{"compound": "the aqueous cleavage of the Si-N bond of SiF3-NHSiH3 (a cluster model of silicon nitride) by water (helped by NH3)", "system": "3 further explicit waters, etchant at 1 mol/L, associative path", "method": "ωB97M-V/SMD//B3LYP-D4", "remark": "this method missed its lab check", "Gibbs free energy change from the separated reactants to the product complex at 25 °C [kJ mol⁻¹]": -62.1}
{"compound": "interstitial B at the coincidence interface of C54 TiSi2(001) with Ta-terminated WC-type TaN(0001)", "system": "most stable interstitial site, one solute atom per 1.38 nm², matched at 7:19 surface cells, rotated by 4.2°, TaN strained by -1.2% and -1.8%, with a the shortest axis and c the longest", "method": "r²SCAN", "remark": "not checked against measurements; an idealized interface, with no sites tried inside the TaN; the host has moments that may be an artifact", "ΔE_seg (bulk interstitial reference in TiSi2, negative = segregation favored) [eV]": -1.02}
{"compound": "a-Si3N4 with an areal density of 4.3 per nm² for NH2 and 4.3 per nm² for NH", "system": "reaction [C5H7O2]* + MoO2Cl2 → Cl* + [C5H7O2]MoO2Cl at a full inhibitor layer of acetylacetone (enol) (bound by Hacac + NH2* → C5H7O2* + NH3; 3.4 per nm²), slab cell with a surface area of 1.16 nm²", "method": "optB88-vdW//r2SCAN+rVV10", "remark": "not checked against measurements; a higher saddle may lie on the way; its edge-sharing tetrahedra may be unusually reactive; one patch of a glass that a learned potential made; the slab has a lower form", "E_TS relative to the separated reactants [eV]": 2.34, "E_a from the adsorbed state [eV]": 3.34}
{"compound": "the gas-phase ion-pair formation e⁻ + YCl3(C2H4) → YCl2(C2H4)⁺ + Cl⁻ + e⁻", "method": "r2SCAN-D4//ωB97X-D3(BJ)", "remark": "not checked against measurements", "thermochemical threshold E_th(0 K) [eV]": 7.79}